Computed values

clean GaAs(110), reaction PH2C(CH3)3(g) → PHC(CH3)3* + H* (dissociative adsorption; PHC(CH3)3 goes to the Ga atom and H to the As atom) at two bonded surface atoms (bare Ga and bare As), 1.35 nm² cell; transition-state theory on ωB97M-V//r2SCAN+rVV10 (remark: r2SCAN+rVV10 missed its lab check on barriers); log10(k/s⁻¹) from the adsorbed state at 400 °C: 0.4; log10(k/s⁻¹) from the adsorbed state at 550 °C: 2.8; log10(k/s⁻¹) from the adsorbed state at 700 °C: 4.4
fluorinated bixbyite In2O3(111) with 3.4 bridging F per nm², recoil ejection of O from the surface, O recoil perpendicular to and away from the surface, site 1.83 Å below the outermost atom, 4 O–In surface bonds, cell area 1.78 nm², 0 K; r2SCAN molecular dynamics (remark: not checked against measurements); estimated final outward KE of ejected O following a recoil of 8.18 eV: 0.38 eV; estimated final outward KE of ejected O following a recoil of 9.473 eV: 1.86 eV
wurtzite AlN (P63mc, no. 186), N monovacancy neighboring a Zn-for-Al substitution, charge -1, spin 1/2, about Cs symmetry, nucleus: Al with 4 N at 1.87 to 1.90 Å, 5.9 Å from the atom with the most spin, mean of 2 alike; DD-PBE0 on HSE06 geometries (remark: the isotropic part lacks core polarization); a_iso(²⁷Al): 13.0 MHz; b(²⁷Al) = (A∥ − A_iso)/2: 1.17 MHz
ScAl (Pm-3m), Mg migration by the vacancy mechanism, on Al's site, paired with a vacancy of Al; r2SCAN (remark: not checked against measurements; the whole cell distorts, so it may depend on the cell's size; an upper bound; activation energies built on it missed their lab check); migration barrier in all three dimensions: 2.90 eV; maximum saddle-point energy of the dopant-moving jumps, with the lowest dopant–vacancy pair as zero: 2.45 eV
In_4 on unpassivated Ge(100) p(2×2) (buckled-dimer reconstruction), lowest-energy structure lying parallel to the surface; r2SCAN+rVV10; minimum intra-cluster In-In bond length: 2.95 Å; shortest distance to a surface Ge atom: 2.75 Å; Q_Bader of the cluster: 1.34 e; net Hirshfeld spin moment of the cluster: 0.0 μB; E_adh (vs. isolated cluster at its as-adsorbed geometry, positive if bound): 7.72 eV
TaSi2 (P6222, no. 180), K-for-Ta substitution; RPBE on r2SCAN geometries (remark: not checked against measurements); defect formation energy of dissolved K, chemical potentials fixed by bulk K and bulk Ta: 6.83 eV
(0001)-oriented β-Si3N4 with surface concentrations of 6.0 × 10¹⁴ NH2/cm² and 6.0 × 10¹⁴ NH/cm², C atom (in a molecule with no bond to the surface; bonded to 3 H and N; one of 8 alike) of intact adsorbed Zr(NMe2)4, 0.67 nm⁻² coverage; HSE06 ΔSCF on r2SCAN+rVV10 geometries (remark: its lab check passed, but had no case like this); C 1s core-level binding energy (CLBE, from the surface's pre-adsorption vacuum level, aligned to one measured peak): 289.92 eV
OH-functionalized amorphous SiO2 (4.1 groups/nm²), reaction O-H* + Zr(NMe2)4 → O-Zr(NMe2)3* + HNMe2 (first ligand exchange), lateral cell size 1.45 nm²; HSE06-D3(BJ)//r2SCAN+rVV10 (remark: r2SCAN+rVV10 missed its lab check on barriers; a higher saddle may lie on the way; a lower path may exist; one patch of a glass that a learned potential made; other bonds change too; the saddle covers only a later part of the step); E_act, referenced to the start of the path: 0.26 eV; relative energy of the TS (separated reactants = 0): -2.30 eV; overall energy barrier including desorption (largest rise from any state to a subsequent one): 0.88 eV
rutile TiO2 (P42/mnm, no. 136), Pd-for-Ti substitution, charge -2, spin 1, about D2h symmetry, nucleus: O with 2 Ti at 1.86 Å and 1 Pd at 2.10 Å, 2.1 Å from the atom with the most spin, mean of 2 alike; HSE06; ¹⁷O HFC principal value Aii (lowest in magnitude): -35.1 MHz; principal component of A(¹⁷O) with the second-largest magnitude: -35.4 MHz; ¹⁷O A-tensor eigenvalue of largest magnitude: -45.4 MHz; core spin-polarisation contribution to A_iso(¹⁷O): 1.97 MHz
amorphous multicomponent oxide with In, Ga and Zn cations in a mole ratio of 1:2:1, O atom (bonded to 3 Ga at 1.86 to 1.92 Å), pristine structure from quench run 8; LAK on r2SCAN geometries (remark: such values missed their lab check; a learned potential made the glass); C_Q (e²qQ/h) of ¹⁷O: 4.07 MHz
NbC (Fm-3m, no. 225), vacancy-mediated Au diffusion, substitutional on the Nb site, paired with V_Nb; r2SCAN (remark: this method missed its lab check; an upper bound); activation energy of diffusion at a fixed vacancy concentration: 2.28 eV
first intermediate for cleavage by aqueous F⁻ of the Si–O bond joining SiF3 to OSi(OH)3 in a SiO2 cluster model, 4 further explicit waters, etchant at 1 mol/L, associative path; at this point: adduct; ωB97M-V/SMD//B3LYP-D4; Wiberg bond index of the Si–O bond to the leaving group: 0.70; central Si atomic charge (IAO): 2.05 e; intrinsic atomic orbital (IAO) charge of the departing oxygen: -1.03 e
the reaction Al(acac)Cl* → Al(acac)* + Cl* on Al/Ru-terminated RuAl(110), acac: acetylacetonate; harmonic transition-state theory on RPBE//rev-vdW-DF2; 200 °C forward rate constant, log10(k/s⁻¹): 13.0; 300 °C forward rate constant, log10(k/s⁻¹): 13.1; 400 °C forward rate constant, log10(k/s⁻¹): 13.1; log10 of the reverse rate constant in s⁻¹ at 300 °C, per site at unit coverages: 7.1
InGaZnO4 (P2/m, no. 10), W-for-In substitution neighboring a Hf-for-In substitution, ordered cations, on the In site with 6 O neighbours (mean 2.19 Å) and the In site with 6 O neighbours (mean 2.19 Å), spin 1 μB at q = +3 and 2 μB at q = +2, metastable configuration at q = +3; DD-r2SCAN (remark: the pair isn't bound at some charges; such values missed their lab check); classical (Franck-Condon) emission energy for radiative electron capture at charge +3: 0.37 eV; vertical absorption energy for exciting an electron from the defect at charge +2 to the conduction band: 2.36 eV; vertical photoluminescence energy for hole capture at charge +2: 1.72 eV; vertical valence-band-to-defect transition energy, initial charge +3: 3.71 eV
hexagonal La2O3(0001), initially bare, with 3.3 O per nm² each replaced by 2 Br, reaction O(surface) + Br2(g) → 2 Br(surface) + 1/2 O2(g), A = 1.20 nm² per surface cell; rev-vdW-DF2//r2SCAN+rVV10 (remark: not checked against measurements; a rebuilt layer, which a real surface needn't reach); ΔEr averaged over coverage from 0 to this value: -1.20 eV
an extra He atom in amorphous Ti35Si22N43, in one cell, at the highest saddle of the easiest endless path, with nearby atoms Si 1.95, N 1.97, N 1.99, Si 2.09, N 2.25, Ti 2.34, Ti 2.93 Å away, without zero-point energy; RPBE on rescaled r2SCAN geometries (remark: not checked against measurements; for H in metallic glasses such barriers are mostly above the measured ones; a learned potential made the glass); Q_perm per atom, from He gas: 2.88 eV; diffusion activation energy ED: 2.19 eV
beta-Ga2O3 (C2/m), Be on Ga's site, on the Ga site with 4 O neighbours at a mean 1.84 Å, net spin 2 μB at charge +1 and 1 μB at charge 0; r2SCAN (remark: the same atoms are lower as another defect; one charge would lose its carrier to a band); ΔQ in the one-dimensional configuration coordinate diagram (+1/0): 1.86 amu^½ Å; peak atomic displacement for the +1/0 charge-state pair: 0.18 Å
cubic Y2O3, N-for-O substitution neighboring a Ca-for-Y substitution, charge +3, C1 symmetry, atom: the defect's N, with 2 O, 1 Ca and 3 Y as neighbours; r2SCAN; highest local vibrational mode (LVM) frequency with only this atom allowed to move: 867 1/cm; middle principal Einstein frequency of the atom with the rest of the lattice held fixed: 708 1/cm; lowest vibrational wavenumber from the single-atom partial Hessian (all other atoms frozen): 205 1/cm
Ti diffusion in bulk Rh; PBEsol (remark: the same calculation in r2SCAN missed its lab check); Q = E_f + Em (E_f = 0 if no defect must form): 4.07 eV
gas-phase dissociative ionization e⁻ + V(NtBu)F3 → V(NtBu)F2 + F⁺ + 2 e⁻; B2GP-PLYP-D3(BJ)//ωB97X-D3(BJ) (remark: not checked against measurements; the double hybrid and the other functionals disagree; spin-contaminated); thermodynamic threshold (T = 0 K): 23.57 eV
reaction Cu(Me-amd)* → Cu* + Me-amd* on Al-terminated θ-CuAl2(001) precovered with 16.4 H per nm², 1.46 nm² cell, Me-amd: N,N'-dimethylacetamidinate; r2SCAN+rVV10//rev-vdW-DF2 (remark: the same calculation in rev-vdW-DF2 missed its lab check on clean surfaces' barriers; the saddle has no imaginary mode on a rigid slab; the surface itself rearranges; the layer rearranges into a higher form than its reference, and a lower one may exist; the search may have missed a lower arrangement of the layer; may include a further rebuilding of the surface); transition-state energy referenced to the vapor-phase reactant: -4.84 eV
3/4-ML Cl-covered GaN(0001) (ML = one Cl per top Ga), top Ga atom (originally bonded to 3 N and 2 Cl) carrying 1 tfac (the surface has 1 Cl fewer; tfac = trifluoroacetylacetonate), A = 1.05 nm² per surface cell; r2SCAN+rVV10 (remark: the polar slab has an unscreened field); atoms-in-molecules (AIM) Bader charge of Ga: 1.77 e; Σq_Bader over the ligands: -0.71 e; outward shift of the Ga atom: 0.01 Å; bond length from the Ga atom to its nearest bonded surface atom: 1.95 Å; number of unbroken bonds between the Ga atom and the surface: 3
As dangling bond (backed by two Ga and one In) with O in place of the As near the interface of Al2O3 on In0.5Ga0.5As(110), 1.0-Å depth in In0.5Ga0.5As relative to interface 2, where the lower (110) face of In0.5Ga0.5As meets Al2O3; r2SCAN (remark: one site in one model; shallow levels aren't counted; a nearby site is lower; a lower state of another sort isn't counted; includes a wider rearrangement of the stack); charge state with the lowest formation energy at every Fermi level in the In0.5Ga0.5As gap: 0.00 e
adsorbate-free cubic-phase TaN(100) with structural distortion, intact adsorbed W(CO)6, 0.65 nm⁻² coverage; r2SCAN on r2SCAN+rVV10 geometries (remark: the thin slab distorts; the surface is metastable, as it has a lower form; a lower magnetic state wasn't used); electron work function (EWF) with adsorbate: 4.24 eV
shorted FeCAP made of (111)-oriented Pca21 ZrO2 and Ru(0001) electrodes, 6 cation planes thick, hcp Ru strained to fit the film, abrupt single-domain model, polarization counted from cubic fluorite, with 1/2 O removed for each outermost cation at its top interface, polarized away from the top interface; LDA on r2SCAN+rVV10 geometries (remark: not checked against measurements); out-of-plane electric field in the film (negative when opposite to the polarization): 2.5 MV/cm
zincblende InP, Ti-for-In substitution, total magnetic moment 0 μB for q = +1 and 1 μB for q = 0; HISS (remark: such values missed their lab check); E_rel (q = +1, from the q = 0 geometry): 0.25 eV; Huang–Rhys factor in charge state +1, starting from the geometry of charge state 0: 8.8; ħΩ (charge +1, +1/0 configuration coordinate): 27 meV; E_rel (q = 0, from the q = +1 geometry): 0.25 eV; Huang–Rhys factor in charge state 0, starting from the geometry of charge state +1: 9.0; ħΩ (charge 0, +1/0 configuration coordinate): 27 meV
a-In-Ga-O (cation ratio In:Ga = 1:1), Ga atom (bonded to 5 O; 3.86 Å from the defect) at an O vacancy holding one H (charge +1; as H on metal; the missing O was bonded to 1 In and 2 Ga; nearest metals Ga at 1.9 Å, Ga at 1.9 Å, In at 2.4 Å, In at 3.4 Å and Ga at 3.5 Å); r2SCAN (remark: not checked against measurements; a learned potential made the glass; without the cell's charged background, about 0.2 eV higher per unit of positive charge; with the core hole its sign may differ); initial-state Ga 1s core-level binding energy shift relative to the Ga average in the defect-free film: 0.51 eV; initial-state Ga 1s core-level binding energy shift relative to the same atom in the defect-free structure: 0.07 eV
(CH3)3CNH2 adsorbed on Ir(111) precovered with 1.9 (Cp) per nm², 1.61 nm² cell; optB88-vdW//rev-vdW-DF2 (remark: the same calculation in rev-vdW-DF2 missed its lab check on clean surfaces; the layer has a lower arrangement that the search missed; the clean surface's cell may differ in width); adsorption energy penalty vs. the clean surface (positive = weaker binding): 0.20 eV
O-vacancy–H complex near the interface of SiO2 on Si0.25Ge0.75(001) at its own relaxed lattice constant, at a depth of 0.0 Å in amorphous SiO2 from interface 1; HISS (remark: one site in one model; a metastable level in HSE06; the same calculation in HSE06 missed its lab check); defect transition level (+1/0) above EV of Si0.25Ge0.75: 0.64 eV; defect transition level (0/-1) above EV of Si0.25Ge0.75: 0.43 eV
a shorted capacitor of polar (Pca21) Hf0.5Zr0.5O2 (001) between Mo(110) electrodes, 8 cation planes thick, ordered alloy, bcc Mo strained to fit the film, abrupt single-domain model, polarization counted from cubic fluorite, with V in place of all the outermost cations and 1/2 O added for each outermost cation at its top interface, at the bottom electrode; PBEsol on r2SCAN+rVV10 geometries (remark: the same calculation in r2SCAN+rVV10 missed its lab check; sensitive to spin; includes any change in the interface's bonding); ΔφBn on switching P from pointing toward the electrode to pointing away from it: 0.20 eV
monoclinic ZrO2 (P21/c, no. 14), C at an interstitial site, μ_tot(q = 0) = 0 μB, μ_tot(q = -1) = 1 μB, q = 0 in a metastable atomic configuration; HISS (remark: one charge is never the lowest (negative U); a lower electronic state was found; such values missed their lab check); E_rel (q = 0, from the q = -1 geometry): 1.63 eV; Huang–Rhys factor in charge state 0, starting from the geometry of charge state -1: 41; ħΩ (charge 0, 0/-1 configuration coordinate): 36 meV; E_rel (q = -1, from the q = 0 geometry): 1.49 eV; Huang–Rhys factor in charge state -1, starting from the geometry of charge state 0: 33; ħΩ (charge -1, 0/-1 configuration coordinate): 41 meV
a-In-Ga-O (cation ratio In:Ga = 1:5), O atom (bonded to 3 Ga; 3.86 Å from the defect) at an O vacancy holding one H (charge +1; as H on metal; the missing O was bonded to 3 Ga; nearest metals Ga at 2.0 Å, Ga at 2.1 Å, Ga at 2.2 Å, In at 3.5 Å and In at 3.7 Å); HSE06 on r2SCAN geometries (remark: such values missed their lab check; a learned potential made the glass); C_Q (e²qQ/h) of ¹⁷O: 6.87 MHz